PBE predicts that monoclinic Si$_{5}$Ge$_{7}$ (space group Cm) (remark: doubtful: it includes the strain energy of another functional's geometry) has a formation energy from the elements of 0.04 eV atom⁻¹. PBEsol gives rhombohedral ordered Mg$_{0.5}$Hg$_{0.5}$Se (space group R3m) a formation energy from the elements of -0.70 eV atom⁻¹. LDA gives In4TeSeS2 (space group P3m1) (P3m1 order with 12% unlike pairs) (remark: doubtful: it includes the strain energy of another functional's geometry) a formation energy from the elements of -0.48 eV atom⁻¹. SevenNet-0 (machine-learned potential) gives hexagonal ordered CdBr$_{1.5}$I$_{0.5}$ (space group P$\bar{6}$m2) a formation energy from the elements of -0.78 eV atom⁻¹. PET-OMat-S (machine-learned potential) predicts that Ge2SnSe2Te (space group I4/mmm) has a formation energy from the elements of -0.17 eV atom⁻¹. PBE gives trigonal Zr$_{2}$InSe$_{3}$ (space group P$\bar{3}$m1) a formation energy from the elements of -1.01 eV atom⁻¹. PBEsol gives Ta2Mo2TiC5 (space group I4/mmm) a formation energy from the elements of -0.45 eV atom⁻¹. r²SCAN predicts that monoclinic TiSn$_{3}$S$_{5}$Se$_{3}$ (space group Pm) (remark: doubtful: it includes the strain energy of another functional's geometry) has a formation energy from the elements of -0.66 eV atom⁻¹. PBEsol predicts that orthorhombic MnCo$_{2}$Ni (space group Pmm2) (remark: doubtful: it includes the strain energy of another functional's geometry) has a formation energy from the elements of 0.08 eV atom⁻¹. r²SCAN predicts that monoclinic Pd$_{2}$PSb$_{2}$I (space group P2$_{1}$) has a formation energy from the elements of -0.22 eV atom⁻¹. LDA predicts that monoclinic AlB$_{2}$N$_{2}$Sb (space group Cm) has a formation energy from the elements of -0.29 eV atom⁻¹. LDA predicts that TiZn2 (space group Fd-3m) has a formation energy from the elements of -0.27 eV atom⁻¹. PBE predicts that trigonal Sn$_{2}$GeSeTe$_{2}$ (space group P3m1) (remark: doubtful: it includes the strain energy of another functional's geometry) has a formation energy from the elements of -0.24 eV atom⁻¹. PBE gives rhombohedral Pb$_{2}$HfTiO$_{6}$ (space group R3m) (remark: doubtful: it includes the strain energy of another functional's geometry) a formation energy from the elements of -2.41 eV atom⁻¹. PBEsol gives trigonal Mo$_{2}$WO$_{9}$ (space group P$\bar{3}$m1) a formation energy from the elements of -2.03 eV atom⁻¹. LDA predicts that NaPbZrNbO6 (space group F-43m) has a formation energy from the elements of -2.78 eV atom⁻¹.